{"formula": "bare (111) face of copper", "case": "reaction Ru(EtCp)(dmpd) → C14H19Ru* + H* (by C-H scission; Ru(EtCp)(dmpd) = (2,4-dimethylpentadienyl)(ethylcyclopentadienyl)ruthenium) at a full inhibitor layer of 3-hexyne (bound by hexyne → C6H9* + ½ H2; 2.7 per nm²), 1.48 nm² slab cell, gas phase at 10 Pa", "xc": "transition-state theory on r²SCAN+rVV10", "remark": "not checked against measurements; a product has no bond to the surface, and might desorb; an unconfirmed saddle; assumes that the H is carried off; the inhibitors move aside, over an unknown barrier; with estimated vibrations", "log10 of the net rate per site in s⁻¹ at 150 °C, ignoring competing reactions": -13.9, "log10 of the net rate per site in s⁻¹ at 250 °C, ignoring competing reactions": -11.4, "log10 of the net rate per site in s⁻¹ at 350 °C, ignoring competing reactions": -9.7}
{"formula": "amorphous WO3 with 4.1 OH per nm² (a model of tungsten's native oxide), carrying the product of O-H* + MoCp2H2 → O-MoH2(C5H5)* + CpH", "case": "H2 adsorbed, 1.46 nm² surface unit cell", "xc": "optB88-vdW//r²SCAN+rVV10", "remark": "not checked against measurements; one patch of a glass that a learned potential made", "molecular adsorption energy (negative if bound) [eV]": -0.12}
{"formula": "a-Si3N4 surface at coverages of 4.3 nm⁻² for F and 4.3 nm⁻² for NH", "case": "bis(cyclopentadienyl)ruthenium adsorbed, 1.16 nm² surface unit cell", "xc": "transition-state theory on ωB97M-V//r²SCAN+rVV10", "remark": "not checked against measurements; one patch of a glass that a learned potential made; the slab has a lower form", "Arrhenius activation energy of molecular desorption at 250 °C [eV]": 0.63, "log10 of the molecular desorption rate constant in s⁻¹ at 150 °C": 8.9, "log10 of the molecular desorption rate constant in s⁻¹ at 250 °C": 10.3, "log10 of the molecular desorption rate constant in s⁻¹ at 350 °C": 11.3, "log10 of the molecular desorption rate constant in s⁻¹ at 450 °C": 12.0}
{"formula": "bare (110) face of tungsten", "case": "H2 adsorbed on a full inhibitor layer of butyl(dimethylamino)dimethylsilane (bound by SiMe2(nBu)(NMe2) → SiC8H20N* + ½ H2; 2.0 per nm²), 1.48 nm² surface unit cell", "xc": "rev-vdW-DF2//r²SCAN+rVV10", "remark": "r2SCAN+rVV10 missed its lab check on layers' densities and losses", "molecular adsorption energy (negative if bound) [eV]": -0.10}
{"formula": "bare TiN(100) slab", "case": "reaction MoO2Cl2 → MoO2Cl* + Cl* at a full inhibitor layer of hexafluoroacetylacetone (enol) (bound by Hhfac → C5HO2F6* + ½ H2; 2.8 per nm²), less one molecule per cell,, 1.78 nm² surface unit cell", "xc": "r²SCAN+rVV10", "remark": "not checked against measurements; its electronic state is in doubt", "ΔE‡ relative to the separated reactants [eV]": -2.35, "ΔE‡ (from the adsorbed state) [eV]": 0.62, "inhibitor-induced shift in transition-state energy (inhibited minus uninhibited surface, each at its best site) [eV]": 1.60, "reaction energy to the adsorbed products, relative to the separated reactants [eV]": -2.51}
{"formula": "hydroxylated monoclinic ZrO2(-111), with 4.5 bridging OH per nm², carrying the product of O-H* + Mo(MeCp)(CO)2(NO) → O-Mo(CO)2(NO)* + MeCpH", "case": "reaction Mo(CO)2(NO)* + H2 → Mo(CO)(NO)(H2)* + CO (with further changes of bonds, with the co-reactant's H-H bond parted), 1.33 nm² cell", "xc": "rev-vdW-DF2//r²SCAN+rVV10", "remark": "not checked against measurements; other bonds change too; the reference surface relaxed to a lower form", "reaction energy from the separated reactants to the separated products [eV]": 1.14, "byproduct desorption energy, E_des [eV]": 0.21}
{"formula": "non-crystalline HfO2 with 6.7 surface OH groups per square nanometer", "case": "reaction [C4H10O3Si]H* + Hf(NMe2)4 → [C4H10O3Si]Hf(NMe2)3* + HNMe2 (Hf(NMe2)4 = tetrakis(dimethylamido)hafnium) at a full inhibitor layer of butyltrihydroxysilane (bound by Si(nBu)(OH)3 + OH* → SiC4H11O3* + H2O; 4.2 per nm²), less one molecule per cell,, 1.19 nm² surface unit cell", "xc": "HSE06-D3(BJ)//r²SCAN+rVV10", "remark": "not checked against measurements; one patch of a glass that a learned potential made; the reference layer relaxed to a lower form", "ΔE‡ relative to the separated reactants [eV]": -0.78, "ΔE‡ (from the adsorbed state) [eV]": 0.20, "reaction energy to the adsorbed products, relative to the separated reactants [eV]": -1.83, "reaction energy from the separated reactants to the separated products [eV]": -1.31}
{"formula": "Cu(111) (bare) versus β-phase Si3N4(0001) terminated by OH at 6.0 per nm² and NH at 6.0 per nm²", "case": "initial uptake of (cyclopentadienyl)trimethoxohafnium with no inhibitor, gas-phase precursor at a pressure of 10 Pa", "xc": "transition-state theory on r²SCAN+rVV10 (no better than guessing on published processes)", "remark": "this method missed its lab check on sticking probabilities; first steps on ideal surfaces, not a film's selectivity; the slab has a lower form; this approach missed its lab check on selectivity", "log10 of the uptake rate ratio, Cu(111) versus hydroxyl-terminated Si3N4, 150 °C": -1.2}
{"formula": "Ge(100)-2×1:H, with a single H on every dimer atom", "case": "reaction Ge-H* + Si2H6 → Ge-SiH2(SiH3)* + H2, 1.28 nm² slab cell, gas phase at 10 Pa", "xc": "transition-state theory on HSE06-D3(BJ)//r²SCAN+rVV10", "remark": "not checked against measurements; other bonds change too", "decadic logarithm of the rate constant for release of the gaseous product from the surface in s⁻¹ at 250 °C": 12.6}
{"formula": "bare (110) face of molybdenum", "case": "reaction [C5H4N]* + MoF6 → F* + [C5H4N]MoF5* at a full inhibitor layer of pyridine (bound by pyridine → C5H4N* + ½ H2; 4.6 per nm²), 1.54 nm² surface unit cell", "xc": "optB88-vdW//r²SCAN+rVV10", "remark": "not checked against measurements; from a constrained structure, not a true saddle", "ΔE‡ relative to the separated reactants [eV]": -0.20}
{"formula": "non-crystalline SiO2 with 4.1 surface OH groups per square nanometer", "case": "MoO2Cl2 adsorbed on a full inhibitor layer of phenol (bound by phenol + OH* → C6H5O* + H2O; 4.1 per nm²), 1.45 nm² surface unit cell", "xc": "transition-state theory on optB88-vdW//r²SCAN+rVV10", "remark": "not checked against measurements; one patch of a glass that a learned potential made; the slab has a lower form; with estimated vibrations", "log10 of the molecular desorption rate constant in s⁻¹ at 250 °C": 11.9, "log10 of the molecular desorption rate constant in s⁻¹ at 400 °C": 12.9}
{"formula": "amorphous Al2O3 with a surface F density of 7.2 nm⁻²", "case": "tricarbonyl(trimethylenemethane)ruthenium adsorbed on a full inhibitor layer of (dimethylamino)trimethylsilane (bound by SiMe3(NMe2) → SiMe3(NMe2)*; 0.9 per nm²), 1.11 nm² slab cell, gas phase at 10 Pa", "xc": "transition-state theory on ωB97M-V//r²SCAN+rVV10", "remark": "not checked against measurements; one patch of a glass that a learned potential made; the slab has a lower form; with estimated vibrations", "log10(equilibrium coverage) of the molecularly adsorbed species at 250 °C, as a fraction of sites and with reactions neglected": -5.4}
{"formula": "bare WC(0001), ending in W", "case": "reaction Hf(NMe2)4 → C8H23HfN4* + H* (by C-H scission; Hf(NMe2)4 = tetrakis(dimethylamido)hafnium) at a full inhibitor layer of aniline (bound by aniline → C6H6N* + ½ H2; 3.4 per nm²), less one molecule per cell,, 0.88 nm² cell", "xc": "optB88-vdW//r²SCAN+rVV10", "remark": "not checked against measurements; the layer has a lower form", "ΔE‡ relative to the separated reactants [eV]": -0.83, "inhibitor-induced shift in transition-state energy (inhibited minus uninhibited surface, each at its best site) [eV]": 2.12, "reaction energy to the adsorbed products, relative to the separated reactants [eV]": -1.36}
{"formula": "hydrogen-passivated Si0.5Ge0.5(100)-(2×1) surface with a single H on every dimer atom", "case": "reaction Si-H* + GeCl4 → Si-Cl* + GeHCl3, 1.22 nm² slab cell, gas phase at 10 Pa", "xc": "transition-state theory on rev-vdW-DF2//r²SCAN+rVV10", "remark": "this method missed its lab check on sticking probabilities; one random arrangement of the alloy; with estimated vibrations", "log k (base 10, k in s⁻¹) for the surface reaction from the adsorbed state at 250 °C": 1.7}
{"formula": "4H-SiC(0001) surface with each outermost Si atom capped by a single H", "case": "reaction Si-H* + Ru(PhEt)(Et-chd) → Si-Ru(PhEt)(Et-chd·H)* (Ru(PhEt)(Et-chd) = (1-ethyl-1,4-cyclohexadiene)(ethylbenzene)ruthenium), 0.98 nm² surface unit cell", "xc": "r²SCAN+rVV10", "remark": "this method missed its lab check on barriers; a lower path may exist; its electronic state is in doubt; on the hexagonally stacked one of this polytype's two terraces; the path was followed in a higher electronic state; the saddle may be that of another motion", "ΔE‡ relative to the separated reactants [eV]": 2.32}
{"formula": "hydroxylated hexagonal La2O3(0001) (10.0 OH/nm²)", "case": "reaction O-H* + Hf(NMe2)4 → O-Hf(NMe2)3* + HNMe2 (Hf(NMe2)4 = tetrakis(dimethylamido)hafnium), 1.20 nm² surface unit cell", "xc": "optB88-vdW//r²SCAN+rVV10", "remark": "r2SCAN+rVV10 missed its lab check on barriers; a lower path may exist; other bonds change too; the slab has a lower form; the surface has many forms, and lower ones may exist", "ΔE‡ relative to the separated reactants [eV]": -1.60}
{"formula": "amorphous Ta2O5 with 4.7 OH per nm²", "case": "reaction [C5H7O2]* + MoCl5 → Cl* + [C5H7O2]MoCl4* at a full inhibitor layer of acetylacetone (enol) (bound by Hacac + OH* → C5H7O2* + H2O; 3.1 per nm²), less one molecule per cell,, 1.27 nm² cell, gas at 10 Pa", "xc": "transition-state theory on rev-vdW-DF2//r²SCAN+rVV10", "remark": "not checked against measurements; in the adsorbed product the ligand only bridges to the surface; one patch of a glass that a learned potential made; the product can fall back, so it assumes a further step that takes 1 s; the slab has a lower form; with estimated vibrations", "log10 of the net rate per site in s⁻¹ at 550 °C, ignoring competing reactions": -9.5}
{"formula": "bare (0001) face of ruthenium", "case": "reaction C5H9O2* + H2O → tBuCOOH + OH* at a full inhibitor layer of pivalic acid (bound by tBuCOOH → C5H9O2* + ½ H2; 3.8 per nm²), 1.57 nm² slab cell, gas phase at 10 Pa", "xc": "transition-state theory on r²SCAN+rVV10", "remark": "this method missed its lab check on layers' densities and losses; with estimated vibrations", "Arrhenius activation energy of the reaction from the adsorbed state at 250 °C [eV]": 0.75, "log10 of the attempt frequency for reaction from the adsorbed state in s⁻¹ at 250 °C": 12.9, "log k (base 10, k in s⁻¹) for the surface reaction from the adsorbed state at 250 °C": 5.7, "Arrhenius activation energy for desorption of the gaseous product at 250 °C [eV]": 1.20, "lg(A/s⁻¹), desorption of the gaseous product, T = 250 °C": 19.5, "decadic logarithm of the rate constant for release of the gaseous product from the surface in s⁻¹ at 250 °C": 7.9}
{"formula": "AlN(0001), with NH2 on three in four of the top Al atoms and NH3 on the rest, carrying the product of Ru(PhEt)(Et-chd) → Ru(PhEt)* + Et-chd", "case": "reaction Ru(PhEt)* + H2 → Ru(H2)* + PhEt (with the co-reactant's H-H bond parted), 1.00 nm² cell, gas at 10 Pa", "xc": "transition-state theory on optB88-vdW//r²SCAN+rVV10", "remark": "not checked against measurements; a higher saddle may lie on the way; a lower path may exist; includes a rearrangement of the surface; the polar slab has an unscreened field; the precursor's own reaction is doubtful", "Arrhenius activation energy of the reaction from the adsorbed state at 250 °C [eV]": 0.85, "log k (base 10, k in s⁻¹) for the surface reaction from the adsorbed state at 250 °C": 3.4}
{"formula": "bare (111) face of platinum", "case": "H2O adsorbed on a full inhibitor layer of ethanol (bound by EtOH → C2H5O* + ½ H2; 4.2 per nm²), 1.67 nm² surface unit cell", "xc": "RPBE//r²SCAN+rVV10", "remark": "r2SCAN+rVV10 missed its lab check on layers' densities and losses", "molecular adsorption energy (negative if bound) [eV]": -0.11}
{"formula": "native-oxide model for ruthenium consisting of a disordered RuO2 layer on Ru(0001) with 3.8 OH per square nanometre", "case": "reaction O-H* + Mo(NtBu)2(NMe2)2 → O-Mo(NtBu)2(NMe2)* + HNMe2 (Mo(NtBu)2(NMe2)2 = bis(tert-butylimido)bis(dimethylamido)molybdenum), 1.57 nm² slab cell, gas phase at 10 Pa", "xc": "transition-state theory on rev-vdW-DF2//r²SCAN+rVV10", "remark": "this method missed its lab check on sticking probabilities; a lower path may exist; includes a change of the surface's moments; its electronic state is in doubt; one patch of a glass that a learned potential made", "Arrhenius activation energy of the reaction from the adsorbed state at 250 °C [eV]": 0.66, "log k (base 10, k in s⁻¹) for the surface reaction from the adsorbed state at 250 °C": 6.4}
{"formula": "wurtzite CoO(0001) with 5.7 bridging OH per nm² (a model of cobalt's native oxide)", "case": "Hf(NO3)4 adsorbed, 1.40 nm² cell, gas at 10 Pa", "xc": "transition-state theory on rev-vdW-DF2//r²SCAN+rVV10", "remark": "not checked against measurements; includes a rearrangement of the surface; the adsorbed molecule has a nearly broken bond; this method nearly closes the oxide's gap", "log10(equilibrium coverage) of the molecularly adsorbed species at 250 °C, as a fraction of sites and with reactions neglected": 0.0}
{"formula": "clean distorted cubic-phase TaN(100)", "case": "pyridine adsorbed, 1.54 nm² surface unit cell", "xc": "rev-vdW-DF2//r²SCAN+rVV10", "remark": "not checked against measurements; a structure isn't fully relaxed; its electronic state is in doubt; the ideal slab's distortion is peculiar to this cell", "molecular adsorption energy (negative if bound) [eV]": -2.22}
{"formula": "OH/H-terminated Si(100)-(2×1) (one of each per dimer, all OH on the same side of the dimer row)", "case": "reaction Si-H* + MoCl5 → Si-MoCl4* + HCl, 1.18 nm² surface unit cell", "xc": "r²SCAN+rVV10", "remark": "this method missed its lab check on barriers; a lower path may exist", "ΔE‡ relative to the separated reactants [eV]": -0.26}
{"formula": "H(1 ML, fcc hollows)/Co(0001) vs. amorphous SiO2 with 4.1 OH nm⁻²", "case": "initial uptake of Mo(CO)6 with no inhibitor, gas-phase precursor at a pressure of 10 Pa", "xc": "transition-state theory on optB88-vdW//r²SCAN+rVV10 (no better than guessing on published processes)", "remark": "r2SCAN+rVV10 missed its lab check on sticking probabilities; first steps on ideal surfaces, not a film's selectivity; one patch of a glass that a learned potential made; the limits are for a further step that takes 1 s or no time; the slab has a lower form; this approach missed its lab check on selectivity", "lower bound on log10 of the H/Co-to-SiO2 uptake rate ratio (150 °C)": -11.3, "lower bound on log10 of the H/Co-to-SiO2 uptake rate ratio (250 °C)": -11.7, "lower bound on log10 of the H/Co-to-SiO2 uptake rate ratio (350 °C)": -11.9, "upper limit of log10 of the uptake rate on H-covered Co over that on SiO2 at 150 °C": -7.1, "upper limit of log10 of the uptake rate on H-covered Co over that on SiO2 at 250 °C": -5.8, "upper limit of log10 of the uptake rate on H-covered Co over that on SiO2 at 350 °C": -4.9}
{"formula": "amorphous MoO3 with 4.1 OH per nm² (a model of molybdenum's native oxide), carrying the product of Ru(dmbd)(CO)3 → Ru(dmbd)(CO)2* + CO", "case": "H2 adsorbed, 1.46 nm² cell, gas at 10 Pa", "xc": "transition-state theory on HSE06-D3(BJ)//r²SCAN+rVV10", "remark": "not checked against measurements; one patch of a glass that a learned potential made; the precursor's own reaction is doubtful", "log10(equilibrium coverage) of the molecularly adsorbed species at 250 °C, as a fraction of sites and with reactions neglected": -8.6}
{"formula": "bare NiSi(010) slab cut from the Pnma cell with b as its shortest edge", "case": "reaction MoO2Cl2 → MoOCl2* + O* at a full inhibitor layer of aniline (bound by aniline → C6H6N* + H*; 2.7 per nm²), 1.13 nm² surface unit cell", "xc": "optB88-vdW//r²SCAN+rVV10", "remark": "not checked against measurements; the slab has a lower form", "ΔE‡ relative to the separated reactants [eV]": -1.64, "ΔE‡ (from the adsorbed state) [eV]": 1.07, "inhibitor-induced shift in transition-state energy (inhibited minus uninhibited surface, each at its best site) [eV]": -0.11, "reaction energy to the adsorbed products, relative to the separated reactants [eV]": -2.01}
{"formula": "bare TiC(100)", "case": "reaction Hf(NEtMe)4 → Hf(NEtMe)3* + NEtMe* (Hf(NEtMe)4 = tetrakis(ethylmethylamido)hafnium), 1.21 nm² cell", "xc": "rev-vdW-DF2//r²SCAN+rVV10", "remark": "r2SCAN+rVV10 missed its lab check on barriers; a higher saddle may lie on the way; crowded by its periodic images", "ΔE‡ (from the adsorbed state) [eV]": 0.92, "ΔE‡ relative to the separated reactants [eV]": -1.19}